{"formula": "aluminum nitride", "case": "complex of a Hf dopant on an Al site and a C dopant on a N site, charge state 0, C_3v symmetry", "xc": "RPBE at r2SCAN's lattice", "mean distance from C to 3 Al neighbours (for the defect's C) [Å]": 1.912}